| crystal | symmetry | functional | remark | highest phonon wavenumber at q = 0 (without LO–TO splitting) [1/cm] |
|---|---|---|---|---|
| Hf2RhZn | P4/mmm | DFT-PBEsol | without LO-TO splitting | 166 |